DFT results

formula & symmetry & theory & result \\
\hline
SbHSF$_{10}$ & P2$_{1}$/c & r2SCAN+rVV10 & nearest-neighbour bond length d(H–F) 0.95 Å; nearest-neighbour bond length d(S–F) 1.53 Å; nearest-neighbour bond length d(Sb–F) 1.88 Å \\
ZnUSbO$_{6}$ & P$\bar{3}$1c & r2SCAN+U & nearest-neighbour bond length d(Sb–O) 1.99 Å; nearest-neighbour bond length d(Zn–O) 2.10 Å; nearest-neighbour bond length d(U–O) 2.18 Å \\
Na$_{3}$Li$_{3}$HgBr$_{8}$ & R$\bar{3}$m & r2SCAN+rVV10 & nearest-neighbour bond length d(Li–Br) 2.76 Å; nearest-neighbour bond length d(Hg–Br) 2.82 Å; nearest-neighbour bond length d(Na–Br) 2.91 Å \\
YScInAl & P4mm & r2SCAN & nearest-neighbour bond length d(Sc–Al) 2.97 Å; nearest-neighbour bond length d(Sc–In) 3.05 Å; nearest-neighbour bond length d(Y–Al) 3.14 Å \\
RbCuThTe$_{3}$ & Cmcm & r2SCAN+rVV10 & nearest-neighbour bond length d(Cu–Te) 2.64 Å; nearest-neighbour bond length d(Th–Te) 3.09 Å; nearest-neighbour bond length d(Rb–Te) 3.61 Å \\
La2MgNi4Sn3 & P-4m2 & r2SCAN & nearest-neighbour bond length d(Ni–Sn) 2.51 Å; nearest-neighbour bond length d(Mg–Ni) 2.58 Å; nearest-neighbour bond length d(La–Ni) 3.29 Å \\
BaH$_{4}$I$_{2}$O$_{10}$·2H$_{2}$O & C2/c & r2SCAN & nearest-neighbour bond length d(H–O) 0.97 Å; nearest-neighbour bond length d(I–O) 1.79 Å; nearest-neighbour bond length d(Ba–O) 2.87 Å \\
Mg2PtGa3 & P63/mmc & r2SCAN & NN Ga–Ga separation 2.56 Å; nearest-neighbour bond length d(Pt–Ga) 2.62 Å; nearest-neighbour bond length d(Mg–Ga) 3.03 Å \\
Ba$_{2}$FeTiO$_{6}$ & Fm$\bar{3}$m & r2SCAN+U & nearest-neighbour bond length d(Fe–O) 1.99 Å; nearest-neighbour bond length d(Ti–O) 2.00 Å; nearest-neighbour bond length d(Ba–O) 2.82 Å \\
SrNi$_{3}$ & Pmmn & r2SCAN & NN Ni–Ni separation 2.32 Å; nearest-neighbour bond length d(Sr–Ni) 2.91 Å \\
CaY$_{2}$SnN & P4/mmm & r2SCAN & nearest-neighbour bond length d(Y–N) 2.40 Å; nearest-neighbour bond length d(Ca–N) 2.42 Å; nearest-neighbour bond length d(Ca–Sn) 3.39 Å \\
CsCuHgSe2 & Cmme & r2SCAN+rVV10 & nearest-neighbour bond length d(Cu–Se) 2.25 Å; nearest-neighbour bond length d(Hg–Se) 2.73 Å; nearest-neighbour bond length d(Cs–Se) 3.63 Å \\
C$_{6}$H$_{4}$N$_{2}$O$_{2}$S & P2$_{1}$/c & r2SCAN+rVV10 & nearest-neighbour bond length d(H–N) 1.03 Å; nearest-neighbour bond length d(C–H) 1.08 Å; nearest-neighbour bond length d(C–N) 1.30 Å; nearest-neighbour bond length d(C–O) 1.36 Å; nearest-neighbour bond length d(C–S) 1.65 Å \\
La$_{8}$Ir$_{4}$Ag & C2/m & r2SCAN & nearest-neighbour bond length d(La–Ir) 2.82 Å; nearest-neighbour bond length d(La–Ag) 3.07 Å \\
HfTi2Ni9 & P4/mmm & r2SCAN & NN Ni–Ni separation 2.52 Å; nearest-neighbour bond length d(Ti–Ni) 2.52 Å; nearest-neighbour bond length d(Hf–Ni) 2.56 Å \\
CaInGaSn & Pmmm & r2SCAN & nearest-neighbour bond length d(Ca–Ga) 3.20 Å; nearest-neighbour bond length d(In–Sn) 3.20 Å \\
V$_{2}$MnFe & P4/mmm & r2SCAN & nearest-neighbour bond length d(V–Fe) 2.58 Å; nearest-neighbour bond length d(V–Mn) 2.58 Å \\
Fr$_{2}$RbTlCl$_{6}$ & Fm$\bar{3}$m & r2SCAN+rVV10 & nearest-neighbour bond length d(Tl–Cl) 2.58 Å; nearest-neighbour bond length d(Rb–Cl) 3.03 Å; nearest-neighbour bond length d(Fr–Cl) 3.98 Å \\
Nd$_{2}$(C$_{2}$O$_{4}$)(HPO$_{3}$)$_{2}$·4H$_{2}$O & P$\bar{1}$ & r2SCAN & nearest-neighbour bond length d(H–O) 0.97 Å; nearest-neighbour bond length d(C–O) 1.25 Å; nearest-neighbour bond length d(H–P) 1.40 Å; nearest-neighbour bond length d(P–O) 1.52 Å; nearest-neighbour bond length d(Nd–O) 2.39 Å \\
BaCaAs & I4/mmm & r2SCAN+rVV10 & nearest-neighbour bond length d(Ca–As) 3.17 Å; nearest-neighbour bond length d(Ba–As) 3.41 Å \\
GaSb$_{3}$Se$_{6}$ & Cmc2$_{1}$ & r2SCAN+rVV10 & nearest-neighbour bond length d(Ga–Se) 2.39 Å; nearest-neighbour bond length d(Sb–Se) 2.57 Å \\
Cu2PtF6 & C2/c & r2SCAN+U+rVV10 & nearest-neighbour bond length d(Cu–F) 1.87 Å; nearest-neighbour bond length d(Pt–F) 1.96 Å \\
Pd$_{8}$Cu$_{2}$Al & C2/m & r2SCAN & nearest-neighbour bond length d(Pd–Cu) 2.63 Å; nearest-neighbour bond length d(Pd–Al) 2.65 Å \\
Li$_{4}$Cr$_{3}$(CO$_{3}$)$_{6}$ & P$\bar{1}$ & r2SCAN+U & nearest-neighbour bond length d(C–O) 1.26 Å; nearest-neighbour bond length d(Li–O) 1.89 Å; nearest-neighbour bond length d(Cr–O) 1.94 Å \\
NaHg2I5 & P1 & r2SCAN+rVV10 & nearest-neighbour bond length d(Hg–I) 2.70 Å; nearest-neighbour bond length d(Na–I) 3.06 Å \\
ScZrRh$_{6}$ & P6$_{3}$/mmc & r2SCAN & NN Rh–Rh separation 2.71 Å; nearest-neighbour bond length d(Sc–Rh) 2.76 Å; nearest-neighbour bond length d(Zr–Rh) 2.78 Å \\
HoPtSi & Pnma & r2SCAN & nearest-neighbour bond length d(Pt–Si) 2.49 Å; nearest-neighbour bond length d(Ho–Si) 2.95 Å \\
ZrCu$_{4}$Si$_{2}$ & P4$_{2}$/mnm & r2SCAN & nearest-neighbour bond length d(Cu–Si) 2.35 Å; nearest-neighbour bond length d(Zr–Si) 2.84 Å \\
Sr$_{2}$MgIn & Fm$\bar{3}$m & r2SCAN & nearest-neighbour bond length d(Sr–In) 3.55 Å; nearest-neighbour bond length d(Sr–Mg) 3.55 Å \\
Zr$_{2}$ZnAl$_{2}$ & C2/m & r2SCAN & nearest-neighbour bond length d(Zn–Al) 2.45 Å; nearest-neighbour bond length d(Zr–Al) 2.85 Å \\
TiGaAl & Cmcm & r2SCAN & NN Al–Al separation 2.68 Å; nearest-neighbour bond length d(Ti–Ga) 2.68 Å \\
CaLa4Ir2 & Ima2 & r2SCAN & nearest-neighbour bond length d(La–Ir) 2.71 Å; nearest-neighbour bond length d(Ca–Ir) 3.09 Å \\